PbBrI in P3m1, atomically thin sheet, 1 layer / rev-vdW-DF2 (remark: doubtful) / ionization potential: 6.71 eV